| Compound | Symmetry | Theory | Permittivity at 633 nm (ε1) | Permittivity at 633 nm (ε2) |
|---|---|---|---|---|
| orthorhombic Ca1 Mg7 Zn5 | Imm2, #44 | r²SCAN | -25 | 22 |
| PrAgSn | P63mc | r²SCAN | 0.91 | 27 |
| trigonal Al1 B1 Zn1 | P3m1, #156 | r²SCAN | -20 | 35 |
| cubic N1 Zn1 Zr3 | Pm-3m, #221 | r²SCAN | 11 | 24 |
| tetragonal Ca1 In8 | I4/mmm, #139 | r²SCAN | -40 | 24 |
| tetragonal Ca2 In1 O1 Sc1 | P4/mmm, #123 | r²SCAN | 1.0 | 19 |
| tetragonal Ga1 Rh5 Y2 Zn2 | P4/mbm, #127 | r²SCAN | -4.4 | 18 |
| Ti3Mo2Ir | Cmmm | r²SCAN | -0.96 | 28 |
| Ba3Ta2S7 | I4/mmm | r²SCAN+rVV10 | 5.4 | 1.1 |
| tetragonal Cu2 Ga2 Zr1 | I4/mmm, #139 | r²SCAN | -0.33 | 15 |
| trigonal Ag1 Ga2 | P-3m1, #164 | r²SCAN | -21 | 24 |
| tetragonal La2 Ni3 P4 Zn1 | P-4m2, #115 | r²SCAN | 6.0 | 17 |